First-principles data

wurtzite AlN co-doped with Ca (8.33% of cation sites) and Ge (8.33% of cation sites), 0 GPa, Al40Ca4Ge4N48 quasirandom supercell, single configuration, one polar domain
functional: r2SCAN
remark: not checked against measurements
elastic stiffness constant C11: 349 GPa
elastic stiffness constant C12: 128 GPa
elastic stiffness constant C13: 106 GPa
elastic stiffness constant C33: 331 GPa
elastic stiffness constant C44: 103 GPa

isolated neutral H–Kr atom pair, lowest-lying electronic state obtained
functional: scalar-relativistic r2SCAN
highest occupied molecular orbital (HOMO) energy at r = 0.25 Å: -2.46 eV
highest occupied molecular orbital (HOMO) energy at r = 0.3 Å: -2.46 eV
highest occupied molecular orbital (HOMO) energy at r = 0.35 Å: -2.46 eV
highest occupied molecular orbital (HOMO) energy at r = 0.4 Å: -2.46 eV
highest occupied molecular orbital (HOMO) energy at r = 0.45 Å: -2.46 eV
highest occupied molecular orbital (HOMO) energy at r = 0.5 Å: -2.46 eV

chlorinated monoclinic HfO2(-111), with 9.2 Cl per nm², reaction Hf* + NMe3(g) → Hf(NMe3)* at a top Hf atom (originally bonded to 4 O and 3 Cl), 1.31 nm² cell
functional: RPBE//r2SCAN+rVV10
remark: not checked against measurements; includes the strain of a crowded layer; may include a rearrangement of the surface
ΔE_rxn for the ligand-uptake step: -2.63 eV

unsupported 6-cation-layer Hf0.5Zr0.5O2 (001) slab cleaved from the tetragonal P42/nmc phase, indices based on a 3.6 × 3.6 × 5.2 Å unit cell, layered Hf/Zr ordering, 1 adsorbed HCl per face, 26 Å² surface cell
functional: HSE06 on r2SCAN+rVV10 geometries
remark: not checked against measurements; the film left that phase as it relaxed, and what it became depends on the search; sensitive to the arrangement of H
magnitude of the vacuum potential step across the slab: 0.00 eV